formula	symmetry	case	theory	remark	result	measured
tetragonal Hg3SnSe2Te2	P4/mmm	-	r2SCAN meta-GGA	-	formation energy from the elements -0.13 eV per atom	-
monoclinic NaBa2Fe2N3	C2/c	-	HSE06 hybrid DFT	-	net magnetization 0.00 Bohr magnetons per atom	-
orthorhombic C2N2Se	Cmce	-	r2SCAN+D3(BJ)	-	length of lattice vector a 8.934 Å; unit cell dimension b 7.164 Å; mass density 2.130 g/cc; average nearest-neighbor distance 1.295 Å; shortest Se–neighbor distance in the first coordination shell 1.856 Å; first-shell Se bond distance (max.) 1.856 Å	-
orthorhombic NiRu2Cu5	Pmmm	-	PET-OMat-S (machine-learned potential)	without LO-TO splitting	top zone-centre optical mode 267 cm-1	-
orthorhombic LaPtPd2Ga2	Cmmm	-	r2SCAN meta-GGA	-	length of lattice vector a 5.630 Å; unit cell dimension b 9.750 Å; c 4.000 Å; mass density 10.38 g/cc; average nearest-neighbor distance 2.688 Å; shortest Ga–neighbor distance in the first coordination shell 2.573 Å	-
tetragonal Li3AgSc8Ni4	I4/mmm	-	PET-OMat-S (machine-learned potential)	without LO-TO splitting	top zone-centre optical mode 351 cm-1	-
trigonal MgZn5S4Se2	P3m1	-	HSE06 hybrid DFT	-	computed band gap Eg 2.71 eV	-
MnPt2Al	Cmmm	+3% biaxial strain in the (010) plane, other dimensions held	DFT (PBEsol)	not the ground state	average in-plane stress (tensile positive) 10.65 GPa	-
tetragonal Ag5Al4	I4/mmm	-	EAM (force field)	-	G_VRH 29.62 GPa; Young's modulus (Voigt–Reuss–Hill average) 81.35 GPa; energy relative to the P-1 phase -1.57 meV atom⁻¹; ν (Hill average) 0.373; polycrystalline P-wave velocity 4.531 km/s; polycrystalline shear wave velocity 2.037 km/s	-
TaTi7N4	P3m1	-	rev-vdW-DF2	doubtful: it includes the strain energy of another functional's geometry	formation energy from the elements -1.42 eV per atom	-
tetragonal Pd3FePt4	P4/mmm	on the lattice of Mn3FePt4	optB88-vdW	-	D(E) averaged from about 0.2 eV below to about 0.2 eV above EF 1.395 states/eV per atom; spin polarisation near the Fermi level -11.67 %; max. atomic spin moment ms 3.050 Bohr magnetons	-
tetragonal YOBr	P4/nmm	-	optB88-vdW	-	computed band gap Eg 4.30 eV	-
Fe	Fm-3m	+0.5% uniaxial strain along [111]	DFT-LDA	doubtful	max. atomic spin moment ms 0.272 Bohr magnetons	unstrained Fe (fcc, Fm-3m): ordered moment = 0.7 μB (for Fe, metastable fcc phase)
monoclinic BaSrNi2Rh4In8	P2/m	-	PET-OMat-S (machine-learned potential)	without LO-TO splitting	top zone-centre optical mode 187 cm-1	-
triclinic NiPtAg12	P-1	-	DFT (PBEsol)	without LO-TO splitting	top zone-centre optical mode 194 cm-1	-
monoclinic Mg2TaN3	C2/c	+1.5% uniaxial strain along [010], other dimensions held	DFT-LDA	-	CBM effective mass 0.58 mₑ	-